At the optB88-vdW//rev-vdW-DF2 level, the reaction CO* → C* + O* on Si-terminated IrSi(011) (axes b < a < c) (remark: not checked against measurements) shows a ΔE of reaction with adsorbates at infinite separation of 1.86 eV. According to RPBE//rev-vdW-DF2, splitting of chemisorbed CC(O)CC(CF₃)O into adsorbed CC(O)CC(CF₂)O and a fluorine adatom on Al-terminated θ-CuAl₂(001) (remark: the surface itself rearranges) has an intrinsic activation energy of the surface step, from the adsorbed reactant of 0.43 eV. According to HSE06 ΔSCF on r2SCAN geometries, a hydroxyl's O at an O vacancy holding two H (charge +2) in amorphous In-Zn oxide (In:Zn = 1:1) (remark: a learned potential made the glass; without the cell's charged background, about 0.2 eV higher per unit of positive charge; some sites aren't minima in HSE06) has an O 1s BE shift vs. the defect-free film's O mean (average of 4 sites) of 1.52 eV, a shift in O 1s core-electron binding energy (ΔCEBE) from the O average of the film without defects, minimum of 4 sites of 1.35 eV and an O 1s core-level binding energy shift relative to the O average in the defect-free film (maximum over 4 sites) of 1.92 eV. According to r2SCAN+rVV10, the reaction Ru(dmpd)2 → C14H21Ru* + H* (by C-H scission; Ru(dmpd)2 = bis(2,4-dimethylpentadienyl)ruthenium) on bare (0001) face of ruthenium (1.01 nm² periodic slab model) (remark: this method missed its lab check on barriers; crowded by its periodic images; the adsorbed molecule has a nearly broken bond) has a ΔE‡ (from the adsorbed state) of 0.06 eV. According to HSE06, Mg on Si's site next to a vacancy of N in beta-Si3N4 (P63/m) (on the N site with 3 Si neighbours at a mean 1.73 Å, net spin 0 μB at charge -1 and 1 μB at charge -2) (remark: such values missed their lab check) has a 0 K emission peak width (FWHM) for capture of a VBM hole by the -2 charge state of 0.54 eV. At the HISS + transition-state theory with r2SCAN prefactors level, an O vacancy holding two H in amorphous In-Ga oxide (In:Ga = 2:1) (mean over sites) (remark: a learned potential made the glass; not checked against measurements; in r2SCAN it would probably ionise first at most sites) shows a log10(k/s⁻¹) of the lowest-barrier metal-to-metal H hop at 100 °C, q = 0 of 0.1, a log10(k/s⁻¹) of the lowest-barrier metal-to-metal H hop at 250 °C, q = 0 of 3.8 and a log10(k/s⁻¹) of the lowest-barrier metal-to-metal H hop at 400 °C, q = 0 of 5.9. According to ωB97X-D3(BJ), gaseous SnF4(PMe3)⁻ (doublet, anion of: tetrafluoro(trimethylphosphine)tin) has a largest angle subtended at Sn by F and P of 164 degrees. According to LDA, Sc-substituted wurtzite GaN (41.7% cation-site substitution) ((0001) film, +1% biaxial strain, one Ga₂₈Sc₂₀N₄₈ SQS) (remark: not checked against measurements) has a basal-plane static dielectric constant at fixed strain of 11.39 and an ε_33^S (static) of 15.33. According to CCSD(T)//ωB97X-D3(BJ), the gas-phase proton-transfer reaction ZnCl₂ + HI → ZnClI + HCl (remark: the same calculation in ωB97M-V missed its lab check on activation energies; its basis overbinds saddles with such heavy atoms, so the barrier is probably too low) has a singlet TS enthalpy relative to isolated reactants (T = 298 K) of 1.0 kJ/mol. According to ωB97M-V//ωB97X-D3(BJ), the gas-phase dissociative electron attachment e⁻ + ZrCl3(NEtMe) → ZrCl2(NEtMe) + Cl⁻ (remark: not checked against measurements) has a 0 K thermochemical threshold energy of 1.44 eV. According to HSE06 on r2SCAN geometries, an O atom (of a hydroxyl; neighbours Zn at 1.94 Å (which has 4 O), Zn at 2.07 Å (3 O), Ga at 2.34 Å (5 O); H at 0.979 Å; 0.98 Å from the defect) at interstitial H (charge -1; as a hydroxyl; nearest metals Zn at 2.4 Å, Zn at 2.5 Å, Ga at 2.8 Å, Ga at 2.9 Å and Zn at 2.9 Å) in amorphous In-Ga-Zn oxide (In:Ga:Zn = 1:3:6) (remark: such values missed their lab check; a learned potential made the glass; it may ionize in a larger cell; metals trap two of the electrons, and in HSE06 such forms are almost never as stable as charge +1) has an electric quadrupole coupling constant C_Q of the O-17 nucleus of -5.32 MHz and an EFG tensor asymmetry of 0.52. According to harmonic transition-state theory on rev-vdW-DF2, the reaction CHNH2* → CNH2* + H* on Mo(321) (remark: this method missed its lab check on barriers) has a log10 of the forward rate coefficient in s⁻¹ at 200 °C of 10.4, a log10 of the forward rate coefficient in s⁻¹ at 300 °C of 10.9, a log10 of the forward rate coefficient in s⁻¹ at 400 °C of 11.2 and a log10 k_b (s⁻¹ per site, unit coverages) at 300 °C of 3.2. At the PBEsol on r2SCAN geometries level, Pb_Ir at the (111) CTB in iridium (Fm3̄m, no. 225) (remark: not checked against measurements) shows a segregation energy at the site closest to the fault plane (negative = bound) of -0.111 eV. According to CCSD(T)//PBE0-D3(BJ), the gas-phase reaction HMe-amd → CH3NCCH2 + CH3NH2 (HMe-amd: N,N'-dimethylacetamidine) (remark: the same calculation in ωB97M-V missed its lab check on main-group barriers) has an activation enthalpy at 298 K (one step) of 313.0 kJ/mol. At the ωB97X-D3(BJ) level, gaseous RhCl2(OH)⁺ (doublet, cation of: dichloro(hydroxo)rhodium) shows a centre-to-ligand Rh–Cl distance of 2.113 Å, a Rh–O interatomic distance of 1.774 Å, a Cl-Rh-Cl bond angle of 102 degrees and a Cl–Rh–O angle of 112 degrees. According to r2SCAN on r2SCAN+rVV10 geometries, the 180° domain wall on (21-30) in wurtzite Al0.546Sc0.454N (an IDB* with a kink every 2½ cells, whose step moves those kinks, one random arrangement of 216 sites) (remark: not checked against measurements) has a domain wall formation energy per unit area of 196 mJ/m².